Calculated properties

With PBE0-D3(BJ)//ωB97X-D3(BJ), we obtain for the gas-phase ion-pair formation e⁻ + Hf(OMe)4(OH2) → Hf(OMe)4⁻ + H2O⁺ + e⁻ (remark: not checked against measurements) a 0 K thermochemical threshold energy of 13.48 eV.
Calculations on a Ge_Al center in cubic aluminium antimonide (charge state +1, free-carrier scattering neglected, defect concentration 1 × 10²⁰ cm⁻³) with HSE06 (partly with r2SCAN force constants) + T-matrix and Boltzmann transport (remark: the same calculation in r2SCAN missed its lab check on dopants that give free carriers; the defect's scattering is probably a little low) yield a ⟨τph-def⁻¹⟩ at 0.5 THz (IFC perturbation only) of 0.0031 ns⁻¹, a ⟨τph-def⁻¹⟩ at 1 THz (IFC perturbation only) of 0.082 ns⁻¹, a ⟨τph-def⁻¹⟩ at 1.5 THz (IFC perturbation only) of 1.2 ns⁻¹, a ⟨τph-def⁻¹⟩ at 2 THz (IFC perturbation only) of 8.9 ns⁻¹ and a ⟨τph-def⁻¹⟩ at 3 THz (IFC perturbation only) of 8.6 ns⁻¹.
Calculations on (Ge, Ti) co-doped monoclinic Hf₀.₅Zr₀.₅O₂ (P21/c) with 3.12% Ge and 3.12% Ti on the cation sites (unstressed, disorder represented by a single Hf₁₅Zr₁₅GeTiO₆₄ quasirandom cell) with r2SCAN+rVV10 yield a ⟨Z*⟩ of Ge of 4.45 e, a ⟨Z*⟩ of Hf of 5.18 e, a ⟨Z*⟩ of Zr of 5.27 e, a ⟨Z*⟩ of Ti of 5.14 e and a ⟨Z*⟩ of O of -2.60 e.
With RPBE//rev-vdW-DF2, we obtain for the reaction NiCp(NO)(g) + Si2H6(g) → NiSi2(s) + 2 C2H2(g) + CO(g) + 2 H2(g) + NH3(g) (remark: this method missed its lab check, putting depositions too far uphill) a ΔE_rxn (electronic) of 1.12 eV, a Gibbs free energy change at 200 °C for gaseous reactants and products each at 1 bar of -1.65 eV, a Gibbs free energy change at 300 °C for gaseous reactants and products each at 1 bar of -2.19 eV and a Gibbs free energy change at 400 °C for gaseous reactants and products each at 1 bar of -2.74 eV.
With r2SCAN-D4//ωB97X-D3(BJ), we obtain for the vapor-phase conversion of Fe(CO)₄ into FeH₂(CO)₄ via H₂ oxidative addition (remark: the same calculation in ωB97M-V missed its lab check on transition metals' reaction enthalpies) a ΔrH(298 K) of -95.2 kJ/mol.
With transition-state theory on optB88-vdW//r2SCAN+rVV10, we obtain for the reaction [C4H11N]* + MoO2Cl2 → [C4H11N]·MoO2Cl2 at a full inhibitor layer of butylamine (bound by BuNH2 → C4H11N*; 1.7 per nm²) on amorphous Si₃N₄ surface with 4.3 NH₂ nm⁻² and 4.3 NH nm⁻² (10 Pa gas pressure, 1.16 nm² cell) (remark: not checked against measurements; an unconfirmed saddle; its edge-sharing tetrahedra may be unusually reactive; one patch of a glass that a learned potential made; the slab has a lower form; with estimated vibrations) a log10 of the net rate per site in s⁻¹ at 250 °C, ignoring competing reactions of 3.3, a log10 of the net rate per site in s⁻¹ at 400 °C, ignoring competing reactions of 4.2 and a log10 of the net rate per site in s⁻¹ at 550 °C, ignoring competing reactions of 4.1.
Calculations on BMe3 adsorbed on bare NiAl(110) (coverage 1.08 × 10¹⁴ cm⁻², molecular state) with vdW-DF2 (remark: the same calculation in r2SCAN+rVV10 missed its lab check) yield an E_ads (negative for stable adsorption) of -0.33 eV.
With r2SCAN molecular dynamics, we obtain for one impact of a neutral 56 eV Ar atom on (0001) face of graphite (incident along the normal, aimed at a point 0.1 Å from the highest C atom, on a line that passes 0.10 Å from C at the top and 1.36 Å from C at the top, slab at 0 K, depths below the host's highest atom, negative above it) (remark: one trajectory, not a mean) an instantaneous depth of the bombarding particle 31.7 fs into the trajectory of -0.17 Å, an instantaneous depth of the bombarding particle 70 fs into the trajectory of 0.26 Å, an instantaneous depth of the bombarding particle 90.1 fs into the trajectory of -0.38 Å, an instantaneous depth of the bombarding particle 104.1 fs into the trajectory of -1.06 Å, an instantaneous depth of the bombarding particle 117.2 fs into the trajectory of -1.73 Å and an instantaneous depth of the bombarding particle 130.4 fs into the trajectory of -2.42 Å.
With HSE06 + Boltzmann transport with a constant mean free path, we obtain for RhZn₁₃ (space group No. 12) (DFT structure at the r2SCAN level, a axis longest and c shortest) (remark: the same calculation in r2SCAN missed its lab check) an apparent carrier concentration from the magnitude of the mean Hall coefficient at 295 K of 6.67 ×10²² cm⁻³ and a Hall mobility at 295 K normalized to a 1 nm mean free path of 0.585 cm²/(V s).
Calculations on randomly distributed O_N substitutional defects in tantalum(III) nitride (space group No. 187) (24% of N sites, equivalent to 11.8 per 100 total lattice sites) with PBEsol yield a typical spacing from one oxygen atom to the closest other oxygen atom of 2.88 Å, a typical nearest-neighbor distance from O to N of 2.88 Å, a typical nearest-neighbor distance from O to Ta of 2.23 Å, a typical spacing from one nitrogen atom to the closest other nitrogen atom of 2.90 Å, a typical nearest-neighbor distance from N to Ta of 2.20 Å and a typical spacing from one tantalum atom to the closest other tantalum atom of 2.87 Å.
With ωB97M-V//ωB97X-D3(BJ), we obtain for gaseous GaCl(OiPr) (name: chloro(isopropoxo)gallium) (remark: not checked against measurements; the ion is at best metastable) an adiabatic IE of 7.44 eV.
With PBEsol on r2SCAN geometries, we obtain for K at an Ti site in a-Ti₄₂C₁₇N₄₁ (site-averaged) (remark: not checked against measurements; a learned potential made the glass; only 1 site gave a value; sites were chosen for an easy hop of the host's atom) an Em (hop into adjacent Ti vacancy) of 1.44 eV.
Calculations on the reaction MoO2Cl2 → MoO2Cl* + Cl* at a full inhibitor layer of acetylacetone (enol) (bound by Hacac → C5H7O2* + ½ H2; 2.7 per nm²) on bare (111) face of copper (10 Pa gas pressure, 1.48 nm² cell) with transition-state theory on optB88-vdW//r2SCAN+rVV10 (remark: not checked against measurements; from a constrained structure, not a true saddle; the inhibitors move aside, over an unknown barrier; the top may be a constrained point on the way into the layer; with estimated vibrations) yield a log10(k_−1/s⁻¹) for the reverse step at 400 °C of 5.5.
With r2SCAN+rVV10, we obtain for the reaction CoCp(CO)2 → Co(C5H5)(CO)* + CO (CoCp(CO)2 = dicarbonyl(cyclopentadienyl)cobalt) on amorphous SiO₂ surface bearing 4.1 OH groups per nm² (slab cell with a surface area of 1.45 nm²) (remark: not checked against measurements; one patch of a glass that a learned potential made; the slab has a lower form) an energy change of reaction from isolated reactants to adsorbed products of 1.17 eV, a reaction energy between isolated reactants and isolated products of 1.35 eV and a desorption energy E_des of the gas-phase product of 0.18 eV.
Calculations on an Er_Ga center in IGZO (space group No. 160) with r2SCAN (remark: this charge state isn't settled) yield a dNN(Er–O) at q = +1 of 2.07 Å and an off-center displacement of Er (charge state +1) of 0.01 Å.
With r2SCAN+rVV10, we obtain for Ru(EtCp)2 adsorbed on a free monolayer of MoS2 (coverage 0.72 × 10¹⁴ cm⁻², molecular state) (remark: not checked against measurements) an E_ads (negative for stable adsorption) of -0.71 eV.
Calculations on a surface Zr atom (bonded to 6 O; 2.1 Å below the surface's top heavy atom; one of 3 alike) of hydroxylated monoclinic ZrO₂(1̄11) slab carrying 2.3 terminal OH groups, 2.3 bridging OH groups and 2.3 H₂O molecules per square nanometer of surface with r2SCAN ΔSCF on r2SCAN+rVV10 geometries (remark: its lab check passed, but had no case like this; less sure for a transition metal in a compound) yield a ΔBE(Zr 3d5/2) vs. the substrate peak of 0.22 eV, an initial-state part of BE(Zr 3d5/2) − BE(substrate Zr 3d5/2) of 0.10 eV and a final-state (screening) contribution to the Zr 3d5/2 binding energy shift from the substrate line of 0.12 eV.
With PBE0-D3(BJ)/SMD//B3LYP-D4, we obtain for the aqueous cleavage of the Si-N bond of SiCl(OH)2-NHSiH3 (a cluster model of nitride with leftover Cl) by HF with H3O⁺ (3 additional explicit water molecules, 1 M preassociated etchant, associative pathway) (remark: this method missed its lab check; the change with temperature is unreliable; ωB97M-V's Si-N barriers are far below those from measured etch rates) a log10 of the Eyring rate constant per bond (s⁻¹) at 80 °C and 1 M preassociated etchant of 3.9.
With HSE06 on r2SCAN geometries, we obtain for R3m-phase InGaZnO₄ doped on the Zn site at Al/(Al + Zn) = 25 at.% (3.1×10²¹ Al atoms/cm³) (crystal with separate Ga and Zn layers, neutral dopants in a periodic supercell, undoped r2SCAN lattice parameters, without SOC) (remark: not checked against measurements; the valence band edge is ill-defined) a doping-induced shift of the lowest VBM-derived level of -0.805 eV, a spectral weight w of the lowest-lying state split from the VB edge of 17 %, a doping-induced shift of the second-lowest sublevel of the split valence band edge of -0.630 eV, a spectral weight of the second-lowest sublevel of the split valence band edge of 14 %, a shift on doping of the third-lowest level into which the valence band edge splits of -0.302 eV and a spectral weight of the third-lowest level into which the valence band edge splits of 37 %.
Calculations on the etch step *RuO3 + *Cl → RuO3Cl(g) (the Ru is an adatom, and takes Cl from the terrace) on Ru(0001) with 6.0 Cl/nm² on the terrace (A = 1.01 nm² per surface cell) with RPBE//r2SCAN+rVV10 (remark: not checked against measurements; a higher saddle may lie on the way; the saddle may be that of another motion) yield an Ea of 0.68 eV.
Calculations on the reaction Ir(acac)2* → Ir(CH3C(O)CC(CH3)O)(acac)* + H* on Ir(211) (acac: acetylacetonate) with r2SCAN+rVV10//rev-vdW-DF2 (remark: this method puts whole depositions too far uphill) yield a ΔrE for separately adsorbed species of -0.63 eV.
Calculations on polar o-HfO₂ co-doped with cation-site Nb (12.5%) and anion-site N (6.25%) (zero stress, single Hf₂₈Nb₄O₆₀N₄ SQS, homogeneous polarization switching via Pbcm, O ions crossing the cation planes) with r2SCAN (remark: not checked against measurements) yield a transition-state energy for polarization switching, relative to the initial polar state of 160.9 meV per formula unit, an energy offset of the reversed-polarization state from the starting state, without dopant migration of 12.3 meV per formula unit and a switched charge density along c divided by two (Ps) of 68.9 μC/cm².
With r2SCAN+rVV10//rev-vdW-DF2, we obtain for the elementary step *CO → *C + *O on Mo(110) in the presence of 7.1 preadsorbed CO per nm² (lateral cell area: 1.12 nm²) (remark: the same calculation in rev-vdW-DF2 missed its lab check on clean surfaces' barriers; the layer rearranges into a higher form than its reference, and a lower one may exist; the barrier may be too high, as the path starts above the reactants' lowest state) a reverse barrier height, Eb,rev, from products at infinite separation on the surface of 3.21 eV.
With scalar-relativistic r2SCAN, we obtain for an isolated pair of neutral N and La atoms (lowest electronic state found, spin-unrestricted) a net unpaired electron count at an internuclear distance of 0.6 Å of 0.00, a net unpaired electron count at an internuclear distance of 0.7 Å of 0.00, a net unpaired electron count at an internuclear distance of 0.8 Å of 2, a net unpaired electron count at an internuclear distance of 0.9 Å of 0.00, a net unpaired electron count at an internuclear distance of 1 Å of 0.00 and a net unpaired electron count at an internuclear distance of 1.1 Å of 0.00.
Calculations on V_Ca on Ca-terminated C15-Al₂Ca(311) (without reconstruction, thermodynamically most stable termination) with PBEsol + transition-state theory with r2SCAN vibrations (remark: the same calculation in r2SCAN missed its lab check on pure metals' adatoms; its lowest form is Al vacancy plus Al on Ca's site; a lower path may exist; this ideal face wouldn't be stable in equilibrium) yield a log10 of the surface-defect hopping diffusivity in cm²/s at 300 °C, parallel to [01̄1] of -13.3, a log10 surface mass diffusivity δD [cm³/s], stoichiometric crystal, [01̄1] direction, 100 °C of -40.2, a log10 surface mass diffusivity δD [cm³/s], stoichiometric crystal, [01̄1] direction, 300 °C of -29.9 and a log10 surface mass diffusivity δD [cm³/s], stoichiometric crystal, [01̄1] direction, 400 °C of -27.1.
With DD-RSH-CAM, we obtain for interstitial Mg in 2H-MoSe2 (space group P63/mmc) (remark: a further charge may be stable; a lower state may be missing; this method missed its lab check) a most positive stable charge state of 2 e and a lowest stable defect charge state of 0.00 e.
Calculations on an isolated pair of neutral Br and Sr atoms (lowest electronic state found, spin-unrestricted) with scalar-relativistic r2SCAN yield a ⟨S²⟩ at 0.3 Å of 0.76, a ⟨S²⟩ at 0.35 Å of 0.83, a ⟨S²⟩ at 0.4 Å of 0.75, a ⟨S²⟩ at 0.45 Å of 0.75, a ⟨S²⟩ at 0.5 Å of 0.75 and a ⟨S²⟩ at 0.6 Å of 0.75.
With HSE06, we obtain for a Tiᵢ center in c-boron nitride a dNN(Ti–N) at q = +4 of 1.74 Å, a dNN(Ti–N) at q = +3 of 1.76 Å, a dNN(Ti–N) at q = +2 of 1.64 Å, a dNN(Ti–B) at q = +1 of 1.86 Å, a dNN(Ti–B) at q = 0 of 1.88 Å and a dNN(Ti–B) at q = -1 of 1.85 Å.
With rev-vdW-DF2//r2SCAN+rVV10, we obtain for tetrakis(dimethylamido)zirconium adsorbed on a full inhibitor layer of butanethiol (bound by BuSH → C4H9S* + ½ H2; 5.6 per nm²), less one molecule per cell, on pristine TiN(100) (slab cell with a surface area of 1.78 nm²) (remark: not checked against measurements; its electronic state is in doubt; the reference layer relaxed to a lower form) an adsorption energy for molecular (undissociated) adsorption, negative if favorable of -0.54 eV.
Calculations on an O atom (bonded to 3 In; 2.96 Å from the defect) at an O vacancy holding one H (charge +1; as H on metal; the missing O was bonded to 4 In; nearest metals In at 2.2 Å, In at 2.2 Å, In at 2.4 Å, In at 2.6 Å and In at 3.6 Å) in amorphous In2O3 with r2SCAN (remark: such values missed their lab check; a learned potential made the glass; includes a lasting rearrangement of the glass) yield a C_Q(¹⁷O) of 3.03 MHz and a η (EFG) of 0.59.
With r2SCAN, we obtain for tetragonal (P42/nmc) ZrO2 with Y on 12.5% of the cation sites and compensating vacancies on 3.12% of the O sites (clamped to the polar phase's (001) plane at +2% biaxial strain, in its own lowest orientation, one quasi-random Zr28Y4O62 cell) (remark: not checked against measurements; the tetragonal cell is distorted, and is tetragonal only on average) a direction-averaged optical permittivity of 4.79.
With LAK on r2SCAN geometries, we obtain for an O atom (bonded to 3 Ga and 1 Zn; 4.00 Å from the defect) at interstitial H (charge -1; as a hydroxyl; nearest metals Zn at 2.7 Å, Ga at 2.7 Å, Zn at 2.7 Å, In at 2.8 Å and In at 3.0 Å) in In-Ga-Zn oxide (amorphous, 4:2:3 metal atomic ratio) (remark: such values missed their lab check; a learned potential made the glass; metals trap two of the electrons, and in HSE06 such forms are almost never as stable as charge +1; includes a lasting rearrangement of the glass) a C_Q(¹⁷O) of 2.34 MHz.